Simulation summary

r²SCAN run on initially bare cubic TaN(100), then modified (N replaced by 3 F: 2.6 per nm²), recoil ejection of F from the surface, kick along the outward normal to the F atom, which has 1 F-Ta bond to the surface and is outermost, 0.77 nm² cell at 0 K finished: interatomic distance in the F–Ta bond to the surface before momentum transfer = 1.91 Å, QTAIM charge of the kicked F atom prior to the kick = -0.67 e, mean Bader charge ⟨q_Ta⟩ of its bonding partners before the recoil = 2.21 e